First-principles data

ωB97M-V//PBE0-D3(BJ) run on gas-phase reaction Si(CH3)3(OH) → Si(CH3)2(O) + CH4 (remark: not checked against measurements) finished: reaction enthalpy at 298 K = 165.0 kJ/mol